The (1 0 1) surface plane of tetragonal Cr$_4$Mo (I4/m, #87) (film thickness 10.6 Å) was studied in r2SCAN+rVV10 (remark: doubtful: it includes the strain energy of another functional's geometry), where its surface energy σ equals 3.82 J m⁻².

Within HSE06+D3(BJ), monoclinic SiSSe (C2/m, #12) is found to have a computed largest E$_g$ near the Fermi energy of 3.208 eV and a computed energy gap between occupied and unoccupied states of 3.208 eV.

Va$_{\mathrm{Y}}$ (q = 0) in rhombohedral NiYO$_3$ (R-3c, #167) (40-atom host supercell, chemical potentials taken from the elemental phases) was studied in r2SCAN (remark: doubtful: the cell's symmetry or starting geometry may have kept it from a lower structure), where its formation energy equals 11.55 eV.

Within PBEsol, orthorhombic Ga$_3$In$_2$P$_4$As (Imm2, #44) is found to have an electron band mass of 0.07 mₑ.

The (0 0 1) surface plane of tetragonal AlTa$_2$ (I4$_1$/amd, #141) (film thickness 6.5 Å) was studied in r2SCAN, where its work function Φ equals 4.60 eV.

Within PBEsol, rock-salt CrN (Fm-3m) (remark: not the ground state; doubtful: the k-mesh, or the interpolation on it, may be too coarse) is found to have a lattice parameter a of 4.058 Å. Experimentally, it has a = 4.135 Å.

Hg substituting for Al in ScAlN2 (Pmc21) (1 in 8) was studied in TASK, where its total magnetization of the cell equals 0.921 Bohr magnetons and its maximum site-projected spin moment equals 0.195 Bohr magnetons.

Au$_{\mathrm{V}}$ in orthorhombic VMgO$_3$ (Cmcm, #63) (25% Au doping) was studied in HSE06, where its computed largest E$_g$ near the Fermi energy equals 2.672 eV, its computed energy gap between occupied and unoccupied states equals 2.672 eV, its total magnetization of the cell equals 2 Bohr magnetons and its maximum site-projected spin moment equals 0.769 Bohr magnetons.